Computed values

An O atom (bonded to 2 Ga and 1 Zn; 3.60 Å from the defect) at an O vacancy (charge 0; the missing O was bonded to 1 Ga and 2 Zn; nearest metals Ga at 1.5 Å, Zn at 1.8 Å, Zn at 2.1 Å, Ga at 2.8 Å and Ga at 3.3 Å) in Ga-Zn-O in the amorphous phase (Ga:Zn at. ratio 1:1) was studied in DFT (r2SCAN) (remark: such values missed their lab check; a learned potential made the glass; the sign means little, as η is near 1), where its ¹⁷O quadrupolar coupling constant C_Q equals -3.79 MHz and its asymmetry parameter of the nuclear quadrupole interaction equals 0.99.
Within hybrid DFT (HSE06), the O_F defect in α-AlF3 [R-3c] is found to have a nearest-neighbour O–F distance, charge state +2 of 1.31 angstrom and a displacement of O from the lattice site in charge state +2 of 0.60 angstrom.
Within r²SCAN+rVV10, the band of the in-plane vibration of H bonded to three W (mixed with the up-and-down vibration of H bonded to three W; the higher in wavenumber of 2 such; one mode per cell) at the reacting site after the step aniline → NHPh* + H* (aniline dissociates at a bond to H) on bare W(110) (1.1 nm² cell) (remark: the product may have lower forms) is found to have a contrib. of named motion to band of 63 %.
Within r²SCAN with semicore states, a Zn atom (bonded to 4 O at 1.93 to 2.05 Å) in amorphous Ga-Zn oxide (Ga:Zn = 1:5) (defect-free, quenched sample 4) (remark: such values missed their lab check; a learned potential made the glass) is found to have a ⁶⁷Zn quadrupole coupling constant (C_Q) of 16.1 MHz.
The reaction B-N + HBr → B-Br + H-N of one molecule with one B-N bond in sp²-bonded amorphous BN (attack on B bonded to 3 N, cleaving one typical 1.44 Å bond to N that links 3 B, at 110° and 119° to that bond) was studied in r²SCAN+rVV10 (remark: barely checked against measurements; the glass is a bond-switching model; probably about 0.2 eV too low, to judge by coupled cluster on molecules; the highest of 3 saddles), where its energy of the transition state with respect to the separated reactants (free molecule and glass) equals 2.81 eV and its activation energy relative to the molecule's lowest-energy state next to the bond equals 2.32 eV.
The Al_Si–Na_i complex in α-quartz SiO2 [P3221] (lowest-energy structure taken separately for each charge) was studied in hybrid DFT (HSE06) (remark: not checked against measurements), where its lowest eigenvalue of the elastic dipole tensor in charge state 0 (positive for lattice expansion) equals 2.4 eV, its second-largest principal component of the elastic dipole tensor for charge state 0 (positive if the defect expands the lattice) equals 4.0 eV and its maximum eigenvalue of the elastic dipole tensor P_ij for q = 0 (positive = expansive) equals 8.6 eV.
Within optB88-vdW//rev-vdW-DF2, the reaction Ru(C2H5)Cp(CO)2* + O* → Ru(C2H5)(CO)2* + cyclo[CH(O)CHCHCHCH]* on Ru(0001) precovered with 5.0 O per nm² (1.59 nm² cell) (remark: the same calculation in rev-vdW-DF2 missed its lab check on clean surfaces' barriers; the barrier may be too high, as the path starts above the reactants' lowest state; only an estimate, as no saddle converged; the clean surface's cell may differ in width; the clean surface's value is doubtful) is found to have an E_TS(covered) − E_TS(clean), both relative to the gas phase of 1.24 eV.
Within rev-vdW-DF2, adsorbed Ni(CH2CHCH2)2 on the Ni-terminated δ-phase Ni2Si(100) slab (lattice parameters b < a < c) with a preadsorbed N(CH3)2 coverage of 2.9 nm⁻² (A = 1.05 nm²) (remark: this method missed its lab check on clean surfaces; the layer rearranges into a higher form than its reference, and a lower one may exist; an adsorbed state may be short-lived; it binds differently on the clean surface) is found to have an E_ads − E_ads(clean surface), positive if weaker of 1.57 eV.